Formula  Case  Functional  Remark  Adsorption energy of the reacted state relative to the gas-phase molecule (negative if exothermic) [eV]
Cl2 adsorbed on silicon (100)-(2×1) with one NH2 and one H on every dimer, the NH2 groups lined up on the same side of the row  coverage 0.85 per nm², reacted: split into Cl (on Si) and Cl (unbound), 1 Cl-Cl bond opened  rev-vdW-DF2//r2SCAN+rVV10  not checked against measurements; other products may be lower  -3.61
adsorbed CF2 on alpha-quartz SiO2(0001), 9.7 geminal SiOH/nm²  coverage 0.70 per nm², reacted: CHOF2 (with OH from the surface, on Si)  r2SCAN+rVV10  this method missed its lab check; other products may be lower  -1.34
SiCl4 adsorbed on bare anatase TiO2(001)  coverage 0.78 per nm², reacted: split into SiCl3 (on O and Ti) and Cl (on Ti), 1 Si-Cl bond opened  r2SCAN+rVV10  not checked against measurements; the real surface's reconstruction is left out; other products may be lower  -2.78
BCl3 adsorbed on bare α-Al2O3(0001)  coverage 0.73 per nm², reacted: split into BCl2 (on Al and O) and Cl (on Al), 1 B-Cl bond opened  r2SCAN+rVV10  not checked against measurements; other products may be lower  -2.92
BCl3 on W(110) precovered with 0.5 ML O in threefold hollow sites, (2×1) cell  coverage 0.88 per nm², reacted: split into BCl2 (on O) and Cl (on W), 1 B-Cl bond opened  vdW-DF2  not checked against measurements; other products may be lower  -1.22
Sn(NMe2)4 adsorbed on amorphous HfO2 with 6.7 OH per nm²  coverage 0.84 per nm², reacted: SnC8H25N4 (with H from the surface, on Hf and O)  ωB97M-V//r2SCAN+rVV10  not checked against measurements; one small patch, and a learned potential made the glass; other products may be lower  -2.52
MoO2Cl2 on an unpassivated Si0.5Ge0.5(100) film surface, buckled dimers, primitive (2×2) reconstruction  coverage 0.82 per nm², reacted: split into MoO2Cl (on Ge and Si) and Cl (on Si), 1 Mo-Cl bond opened  HSE06-D3//r2SCAN+rVV10  the same calculation in r2SCAN+rVV10 missed its lab check; one random arrangement of the alloy; other products may be lower  -3.28
InMe3 adsorbed on Ge(100)-(2×1), with one H on each dimer atom  coverage 0.78 per nm², reacted: split into InC2H6 (on Ge) and CH3 (on Ge), 1 In-C bond opened  r2SCAN+rVV10  not checked against measurements; other products may be lower  -0.91